{"compound": "Ba3In2Ge4", "space_group": "C2/m, #12", "method": "r2SCAN meta-GGA", "imaginary dielectric function ε2 (interband only) at 0.5 eV": 18, "imaginary dielectric function ε2 (interband only) at 0.75 eV": 12, "imaginary dielectric function ε2 (interband only) at 1 eV": 10, "imaginary dielectric function ε2 (interband only) at 1.25 eV": 9.1, "imaginary dielectric function ε2 (interband only) at 1.5 eV": 10, "imaginary dielectric function ε2 (interband only) at 2 eV": 13}
{"compound": "Pd12Zn3In", "space_group": "P4/mmm, #123", "method": "r2SCAN meta-GGA", "imaginary dielectric function ε2 (interband only) at 3 eV": 9.5, "imaginary dielectric function ε2 (interband only) at 5 eV": 5.3}
{"compound": "Sc3Rh2PdGa3", "space_group": "P-62m, #189", "method": "r2SCAN meta-GGA", "imaginary dielectric function ε2 (interband only) at 3 eV": 14, "imaginary dielectric function ε2 (interband only) at 5 eV": 7.5}
{"compound": "UPuRuPd", "space_group": "F-43m", "method": "r2SCAN meta-GGA", "imaginary dielectric function ε2 (interband only) at 3 eV": 23, "imaginary dielectric function ε2 (interband only) at 5 eV": 15}
{"compound": "CaPdPtGa2", "space_group": "I-4m2, #119", "method": "r2SCAN meta-GGA", "imaginary dielectric function ε2 (interband only) at 3 eV": 5.7, "imaginary dielectric function ε2 (interband only) at 5 eV": 6.0}
{"compound": "EuAuIn", "space_group": "Pnma, #62", "method": "r2SCAN meta-GGA", "imaginary dielectric function ε2 (interband only) at 3 eV": 9.0, "imaginary dielectric function ε2 (interband only) at 5 eV": 6.4}
{"compound": "CuAuGa2Se4", "space_group": "I-42m, #121", "method": "r2SCAN meta-GGA", "imaginary dielectric function ε2 (interband only) at 0.5 eV": 3.1, "imaginary dielectric function ε2 (interband only) at 0.75 eV": 2.9, "imaginary dielectric function ε2 (interband only) at 1 eV": 3.1, "imaginary dielectric function ε2 (interband only) at 1.25 eV": 3.9, "imaginary dielectric function ε2 (interband only) at 1.5 eV": 5.2, "imaginary dielectric function ε2 (interband only) at 2 eV": 5.0}
{"compound": "Sc5MgP6", "space_group": "C2/m, #12", "method": "r2SCAN meta-GGA", "imaginary dielectric function ε2 (interband only) at 0.5 eV": 9.4, "imaginary dielectric function ε2 (interband only) at 0.75 eV": 22, "imaginary dielectric function ε2 (interband only) at 1 eV": 5.2, "imaginary dielectric function ε2 (interband only) at 1.25 eV": 12, "imaginary dielectric function ε2 (interband only) at 1.5 eV": 14, "imaginary dielectric function ε2 (interband only) at 2 eV": 11}
{"compound": "Hf6PtAu", "space_group": "Pm-3, #200", "method": "r2SCAN meta-GGA", "imaginary dielectric function ε2 (interband only) at 0.5 eV": 59, "imaginary dielectric function ε2 (interband only) at 0.75 eV": 40, "imaginary dielectric function ε2 (interband only) at 1 eV": 34, "imaginary dielectric function ε2 (interband only) at 1.25 eV": 35, "imaginary dielectric function ε2 (interband only) at 1.5 eV": 34, "imaginary dielectric function ε2 (interband only) at 2 eV": 36}
{"compound": "Zr3ZnAl3", "space_group": "C2/m", "method": "r2SCAN meta-GGA", "imaginary dielectric function ε2 (interband only) at 3 eV": 15, "imaginary dielectric function ε2 (interband only) at 5 eV": 11}
{"compound": "BaIr2Al9", "space_group": "P6/mmm", "method": "r2SCAN meta-GGA", "imaginary dielectric function ε2 (interband only) at 0.5 eV": 4.1, "imaginary dielectric function ε2 (interband only) at 0.75 eV": 4.8, "imaginary dielectric function ε2 (interband only) at 1 eV": 12, "imaginary dielectric function ε2 (interband only) at 1.25 eV": 16, "imaginary dielectric function ε2 (interband only) at 1.5 eV": 17, "imaginary dielectric function ε2 (interband only) at 2 eV": 31}
{"compound": "Zr3Rh2Si3", "space_group": "Cmcm", "method": "r2SCAN meta-GGA", "imaginary dielectric function ε2 (interband only) at 0.5 eV": 45, "imaginary dielectric function ε2 (interband only) at 0.75 eV": 24, "imaginary dielectric function ε2 (interband only) at 1 eV": 21, "imaginary dielectric function ε2 (interband only) at 1.25 eV": 20, "imaginary dielectric function ε2 (interband only) at 1.5 eV": 23, "imaginary dielectric function ε2 (interband only) at 2 eV": 18}
{"compound": "V6MnSi", "space_group": "Pm-3, #200", "method": "r2SCAN meta-GGA", "imaginary dielectric function ε2 (interband only) at 3 eV": 20, "imaginary dielectric function ε2 (interband only) at 5 eV": 11}
{"compound": "Ca2PdIn3", "space_group": "P6_3/mmc, #194", "method": "r2SCAN meta-GGA", "imaginary dielectric function ε2 (interband only) at 0.5 eV": 45, "imaginary dielectric function ε2 (interband only) at 0.75 eV": 48, "imaginary dielectric function ε2 (interband only) at 1 eV": 40, "imaginary dielectric function ε2 (interband only) at 1.25 eV": 40, "imaginary dielectric function ε2 (interband only) at 1.5 eV": 28, "imaginary dielectric function ε2 (interband only) at 2 eV": 13}
{"compound": "YSc2MgPt4", "space_group": "R-3m, #166", "method": "r2SCAN meta-GGA", "imaginary dielectric function ε2 (interband only) at 3 eV": 6.7, "imaginary dielectric function ε2 (interband only) at 5 eV": 11}
{"compound": "TlCuZrTe2S", "space_group": "Cmcm", "method": "r²SCAN+rVV10", "imaginary dielectric function ε2 (interband only) at 0.5 eV": 17, "imaginary dielectric function ε2 (interband only) at 0.75 eV": 8.8, "imaginary dielectric function ε2 (interband only) at 1 eV": 4.4, "imaginary dielectric function ε2 (interband only) at 1.25 eV": 3.8, "imaginary dielectric function ε2 (interband only) at 1.5 eV": 6.8, "imaginary dielectric function ε2 (interband only) at 2 eV": 14}
{"compound": "Sc2CuGa2", "space_group": "C2/m, #12", "method": "r2SCAN meta-GGA", "imaginary dielectric function ε2 (interband only) at 0.5 eV": 53, "imaginary dielectric function ε2 (interband only) at 0.75 eV": 52, "imaginary dielectric function ε2 (interband only) at 1 eV": 40, "imaginary dielectric function ε2 (interband only) at 1.25 eV": 31, "imaginary dielectric function ε2 (interband only) at 1.5 eV": 21, "imaginary dielectric function ε2 (interband only) at 2 eV": 13}
{"compound": "Y2RuIrZn", "space_group": "Imm2, #44", "method": "r2SCAN meta-GGA", "imaginary dielectric function ε2 (interband only) at 3 eV": 17, "imaginary dielectric function ε2 (interband only) at 5 eV": 6.1}
{"compound": "V6PdSi", "space_group": "Pm-3, #200", "method": "r2SCAN meta-GGA", "imaginary dielectric function ε2 (interband only) at 3 eV": 18, "imaginary dielectric function ε2 (interband only) at 5 eV": 9.7}
{"compound": "Sc2InB2", "space_group": "Cmmm, #65", "method": "r2SCAN meta-GGA", "imaginary dielectric function ε2 (interband only) at 3 eV": 13, "imaginary dielectric function ε2 (interband only) at 5 eV": 8.7}
{"compound": "PdHg4", "space_group": "Im-3m, #229", "method": "r2SCAN meta-GGA", "imaginary dielectric function ε2 (interband only) at 0.5 eV": 42, "imaginary dielectric function ε2 (interband only) at 0.75 eV": 50, "imaginary dielectric function ε2 (interband only) at 1 eV": 54, "imaginary dielectric function ε2 (interband only) at 1.25 eV": 52, "imaginary dielectric function ε2 (interband only) at 1.5 eV": 28, "imaginary dielectric function ε2 (interband only) at 2 eV": 10}
{"compound": "CaNiIn6", "space_group": "P4/mmm, #123", "method": "r2SCAN meta-GGA", "imaginary dielectric function ε2 (interband only) at 0.5 eV": 67, "imaginary dielectric function ε2 (interband only) at 0.75 eV": 47, "imaginary dielectric function ε2 (interband only) at 1 eV": 33, "imaginary dielectric function ε2 (interband only) at 1.25 eV": 29, "imaginary dielectric function ε2 (interband only) at 1.5 eV": 25, "imaginary dielectric function ε2 (interband only) at 2 eV": 34}
{"compound": "Y4GaGeTe2", "space_group": "P2/m", "method": "r²SCAN+rVV10", "imaginary dielectric function ε2 (interband only) at 0.5 eV": 32, "imaginary dielectric function ε2 (interband only) at 0.75 eV": 22, "imaginary dielectric function ε2 (interband only) at 1 eV": 16, "imaginary dielectric function ε2 (interband only) at 1.25 eV": 13, "imaginary dielectric function ε2 (interband only) at 1.5 eV": 11, "imaginary dielectric function ε2 (interband only) at 2 eV": 8.1}
{"compound": "ordered Ta0.4375Nb0.5625", "space_group": "Pm-3m, #221", "method": "r2SCAN meta-GGA", "imaginary dielectric function ε2 (interband only) at 0.5 eV": 11, "imaginary dielectric function ε2 (interband only) at 0.75 eV": 5.9, "imaginary dielectric function ε2 (interband only) at 1 eV": 6.9, "imaginary dielectric function ε2 (interband only) at 1.25 eV": 8.9, "imaginary dielectric function ε2 (interband only) at 1.5 eV": 9.5, "imaginary dielectric function ε2 (interband only) at 2 eV": 10}
{"compound": "Ca3Ir2Ge4", "space_group": "C2/m", "method": "r2SCAN meta-GGA", "imaginary dielectric function ε2 (interband only) at 3 eV": 10, "imaginary dielectric function ε2 (interband only) at 5 eV": 7.1}
{"compound": "Sr5Zn4Ga", "space_group": "P4/mmm, #123", "method": "r2SCAN meta-GGA", "imaginary dielectric function ε2 (interband only) at 0.5 eV": 66, "imaginary dielectric function ε2 (interband only) at 0.75 eV": 44, "imaginary dielectric function ε2 (interband only) at 1 eV": 20, "imaginary dielectric function ε2 (interband only) at 1.25 eV": 12, "imaginary dielectric function ε2 (interband only) at 1.5 eV": 11, "imaginary dielectric function ε2 (interband only) at 2 eV": 12}
{"compound": "BiCoPtO6", "space_group": "P-31c, #163", "method": "r²SCAN+U", "imaginary dielectric function ε2 (interband only) at 0.5 eV": 23, "imaginary dielectric function ε2 (interband only) at 0.75 eV": 23, "imaginary dielectric function ε2 (interband only) at 1 eV": 18, "imaginary dielectric function ε2 (interband only) at 1.25 eV": 11, "imaginary dielectric function ε2 (interband only) at 1.5 eV": 7.7, "imaginary dielectric function ε2 (interband only) at 2 eV": 2.7}
{"compound": "Sc5NiAu4", "space_group": "P4/mmm, #123", "method": "r2SCAN meta-GGA", "imaginary dielectric function ε2 (interband only) at 3 eV": 7.8, "imaginary dielectric function ε2 (interband only) at 5 eV": 8.0}
{"compound": "SrZn2Bi2", "space_group": "I4/mmm, #139", "method": "r²SCAN+rVV10", "imaginary dielectric function ε2 (interband only) at 0.5 eV": 15, "imaginary dielectric function ε2 (interband only) at 0.75 eV": 16, "imaginary dielectric function ε2 (interband only) at 1 eV": 14, "imaginary dielectric function ε2 (interband only) at 1.25 eV": 8.5, "imaginary dielectric function ε2 (interband only) at 1.5 eV": 10, "imaginary dielectric function ε2 (interband only) at 2 eV": 19}
{"compound": "La6ScAg5", "space_group": "Cmmm, #65", "method": "r2SCAN meta-GGA", "imaginary dielectric function ε2 (interband only) at 0.5 eV": 87, "imaginary dielectric function ε2 (interband only) at 0.75 eV": 67, "imaginary dielectric function ε2 (interband only) at 1 eV": 42, "imaginary dielectric function ε2 (interband only) at 1.25 eV": 28, "imaginary dielectric function ε2 (interband only) at 1.5 eV": 19, "imaginary dielectric function ε2 (interband only) at 2 eV": 14}
{"compound": "ZrTiCo", "space_group": "P2_1/m, #11", "method": "r2SCAN meta-GGA", "imaginary dielectric function ε2 (interband only) at 3 eV": 19, "imaginary dielectric function ε2 (interband only) at 5 eV": 9.7}
{"compound": "BaAg2ZnIn", "space_group": "Imm2, #44", "method": "r2SCAN meta-GGA", "imaginary dielectric function ε2 (interband only) at 0.5 eV": 58, "imaginary dielectric function ε2 (interband only) at 0.75 eV": 42, "imaginary dielectric function ε2 (interband only) at 1 eV": 35, "imaginary dielectric function ε2 (interband only) at 1.25 eV": 33, "imaginary dielectric function ε2 (interband only) at 1.5 eV": 23, "imaginary dielectric function ε2 (interband only) at 2 eV": 10}